B3PAsSb (P3m1) by PET-MAD-S 1.6 (machine-learned potential) → polycrystalline shear modulus in the Voigt-Reuss-Hill approximation 110.8 GPa, Young's modulus (Voigt–Reuss–Hill average) 260.5 GPa, elastic constant C11 292.0 GPa, elastic constant C12 65.11 GPa, elastic constant C13 39.65 GPa, elastic constant C33 331.6 GPa
MgY2SiO6 (R-3) by SevenNet-l3i5+D3(BJ) (machine-learned potential) → polycrystalline shear modulus in the Voigt-Reuss-Hill approximation 53.13 GPa, Young's modulus (Voigt–Reuss–Hill average) 144.4 GPa, elastic constant C11 298.6 GPa, elastic constant C12 145.9 GPa, elastic constant C13 85.93 GPa, elastic constant C33 304.6 GPa
Sr2ScIn3O8 (Cm) by DFT-PBEsol → polycrystalline shear modulus in the Voigt-Reuss-Hill approximation 66.29 GPa, Young's modulus (Voigt–Reuss–Hill average) 172.3 GPa, maximum zone-centre phonon frequency ω_max of the modelled cell 626.3 cm^-1, mixing energy relative to SrSc2O4 and SrIn2O4 in the Cmcm structure 10.09 meV atom⁻¹, Poisson's ratio (Voigt–Reuss–Hill average) 0.299, longitudinal wave speed cL in a polycrystal 6.074 km/s
La2SbTe (P4/mmm) by PET-OMat-S (machine-learned potential) → polycrystalline shear modulus in the Voigt-Reuss-Hill approximation 25.86 GPa, Young's modulus (Voigt–Reuss–Hill average) 67.01 GPa, elastic constant C11 87.69 GPa, elastic constant C12 60.26 GPa, elastic constant C13 14.09 GPa, elastic constant C33 139.6 GPa
rhombohedral lithium iron fluoride LiFeF6 (R-3, no. 148) by PET-OMat-S (machine-learned potential) → polycrystalline shear modulus in the Voigt-Reuss-Hill approximation 16.46 GPa, Young's modulus (Voigt–Reuss–Hill average) 39.47 GPa, elastic constant C11 41.26 GPa, elastic constant C12 2.71 GPa, elastic constant C13 16.16 GPa, elastic constant C33 50.36 GPa
InAl2P2Sb (Cm) by PET-OMat-S (machine-learned potential) → polycrystalline shear modulus in the Voigt-Reuss-Hill approximation 33.91 GPa, Young's modulus (Voigt–Reuss–Hill average) 85.95 GPa, Poisson's ratio (Voigt–Reuss–Hill average) 0.267, Vickers hardness HV from an empirical formula 5.121 GPa, longitudinal wave speed cL in a polycrystal 5.266 km/s, transverse sound velocity vt of the polycrystalline aggregate 2.968 km/s
rhombohedral strontium lanthanum zirconium oxide SrLa2ZrO6 (R-3, no. 148) by SevenNet-l3i5 (machine-learned potential) → polycrystalline shear modulus in the Voigt-Reuss-Hill approximation 49.22 GPa, Young's modulus (Voigt–Reuss–Hill average) 125.2 GPa, elastic constant C11 188.1 GPa, elastic constant C12 83.97 GPa, elastic constant C13 40.60 GPa, elastic constant C33 139.4 GPa
trigonal cadmium mercury zinc sulfide CdHg4Zn3S8 (P3m1, no. 156) by PET-OMat-S (machine-learned potential) → polycrystalline shear modulus in the Voigt-Reuss-Hill approximation 20.28 GPa, Young's modulus (Voigt–Reuss–Hill average) 54.16 GPa, elastic constant C11 77.28 GPa, elastic constant C12 40.75 GPa, elastic constant C13 39.15 GPa, elastic constant C33 105.5 GPa
hexagonal MoNi5 intermetallic (P-62m, no. 189) by PET-OMat-S (machine-learned potential) → polycrystalline shear modulus in the Voigt-Reuss-Hill approximation 80.65 GPa, Young's modulus (Voigt–Reuss–Hill average) 215.1 GPa, elastic constant C11 341.6 GPa, elastic constant C12 178.3 GPa, elastic constant C13 130.8 GPa, elastic constant C33 377.6 GPa
trigonal Ni2Ga2Sn intermetallic (P-3m1, no. 164) by PET-OMat-S (machine-learned potential) → polycrystalline shear modulus in the Voigt-Reuss-Hill approximation 42.19 GPa, Young's modulus (Voigt–Reuss–Hill average) 111.8 GPa, elastic constant C11 155.5 GPa, elastic constant C12 82.91 GPa, elastic constant C13 64.49 GPa, elastic constant C33 226.6 GPa
monoclinic scandium bismuth oxide ScBiO4 (P2/c, no. 13) by DFT-PBEsol → polycrystalline shear modulus in the Voigt-Reuss-Hill approximation 63.50 GPa, Young's modulus (Voigt–Reuss–Hill average) 165.8 GPa, maximum zone-centre phonon frequency ω_max of the modelled cell 649.6 cm^-1, Poisson's ratio (Voigt–Reuss–Hill average) 0.305, longitudinal wave speed cL in a polycrystal 5.688 km/s, transverse sound velocity vt of the polycrystalline aggregate 3.013 km/s
monoclinic lanthanum orthotantalate (P2/c, no. 13) by DFT-PBEsol → polycrystalline shear modulus in the Voigt-Reuss-Hill approximation 63.32 GPa, Young's modulus (Voigt–Reuss–Hill average) 166.2 GPa, Poisson's ratio (Voigt–Reuss–Hill average) 0.312, longitudinal wave speed cL in a polycrystal 5.442 km/s, transverse sound velocity vt of the polycrystalline aggregate 2.843 km/s